BiBaPO6 (space group P312) / GGA-PBEsol (remark: without LO-TO splitting) / highest zone-center phonon 694 cm⁻¹
AuSnBi (space group P-43m) / PET-OMat-S (machine-learned potential) (remark: without LO-TO splitting) / highest zone-center phonon 132 cm⁻¹
IrGe (space group F-43m) / MACE-MPA-0 (machine-learned potential) (remark: without LO-TO splitting) / highest zone-center phonon 241 cm⁻¹
ordered In0.5Ga0.5Se (space group P42/m) / GGA-PBEsol (remark: without LO-TO splitting) / highest zone-center phonon 289 cm⁻¹
C6H13ClN2 (space group Cmc21), at 2 GPa / r2SCAN+D3(BJ) (remark: without LO-TO splitting) / highest zone-center phonon 3194 cm⁻¹
ScAgOSe (space group P4/nmm) / r²SCAN (remark: without LO-TO splitting) / highest zone-center phonon 525 cm⁻¹
AlSc4N5 (space group I4/m) / PET-MAD-S 1.6 (machine-learned potential) (remark: without LO-TO splitting) / highest zone-center phonon 607 cm⁻¹
V2BiRbO6 (space group I-42m) / PET-OMat-S (machine-learned potential) (remark: without LO-TO splitting) / highest zone-center phonon 749 cm⁻¹